Computed values

Formula & Symmetry & Method & Remark & Enthalpy of mixing ΔH$_{mix}$ from the Fm-3m end members MgSe and BaSe [meV atom⁻¹] \\
\hline
Ba$_{3}$MgSe$_{4}$ & Pm-3m & PET-OMAD-S (machine-learned potential) & doubtful: the cell and its end members may not have kept one structure & 172.0 \\
BaMg3Se4 & Pm-3m & WC & doubtful: it includes the strain energy of another functional's geometry & 283.2 \\